formula, case, method, remark, short lattice constant of the pseudocubic cell [Å], intermediate pseudo-cubic cell parameter [Å], largest of the three pseudocubic cell lengths [Å]
"indium and niobium co-doped ZrO2, monoclinic P21/c polymorph, 12.5% and 12.5% of cation sites respectively", "0 GPa, Zr24In4Nb4O64 quasirandom supercell, single configuration", r²SCAN, not checked against measurements, 5.141, 5.201, 5.336
Ni-doped orthorhombic Pbcn HfO2 with 6.25% of cation sites doped and charge-compensating O vacancies on 3.12% of O sites, "0 GPa, Hf30Ni2O62 quasirandom supercell, single configuration", r²SCAN, not checked against measurements, 4.923, 5.209, 5.686
"HfO2:Y,Sc (P21/c monoclinic), Y on 6.25% and Sc on 6.25% of cation sites, compensating vacancies on 3.12% of O sites", "0 GPa, Hf28Y2Sc2O62 quasirandom supercell, single configuration", HSE, not checked against measurements, 5.161, 5.178, 5.307
Gd-doped orthorhombic Pbcn HfO2 with 6.25% of cation sites doped and charge-compensating O vacancies on 1.56% of O sites, "0 GPa, Hf30Gd2O63 quasirandom supercell, single configuration", r2SCAN+rVV10, not checked against measurements, 4.970, 5.197, 5.630
antipolar orthorhombic (Pbca) ZrO2 with Y on 6.25% of the cation sites and compensating vacancies on 1.56% of the O sites, "clamped to the polar phase's (001) plane at +2% biaxial strain, in its own lowest orientation, one quasi-random Zr30Y2O63 cell", r2SCAN+rVV10, not checked against measurements, 4.972, 5.178, 5.386
"Hf0.5Zr0.5O2 + 12.5 at.% La + 12.5 at.% Nb (cation basis), orthorhombic Pbca, antipolar", "0 GPa, Hf12Zr12La4Nb4O64 quasirandom supercell, single configuration", r²SCAN, not checked against measurements, 5.093, 5.151, 5.292
"antipolar orthorhombic (Pbca) ZrO2 with Si on 12.5% of the cation sites, with the dopants filling adjacent cation planes in turn, normal to the polar phase's b axis", "stress-free, Zr28Si4O64 cell", r2SCAN+rVV10, not checked against measurements, 4.976, 5.099, 5.207
tetragonal Hf0.5Zr0.5O2 (P42/nmc) whose cation sites are 12.5% Al and 6.25% Ti and whose O sites are 3.12% vacant for charge compensation, "0 GPa, Hf13Zr13Al4Ti2O62 quasirandom supercell, single configuration", HSE, "not checked against measurements; the tetragonal cell is distorted, and is tetragonal only on average", 5.035, 5.045, 5.228